Calculated properties

When IrLi2O6Re (No. 146) is calculated with LDA (remark: doubtful: the gap is so narrow that the bands may be crossed or inverted), the computed smallest valence-to-conduction band gap at the same k-point is 0.461 eV.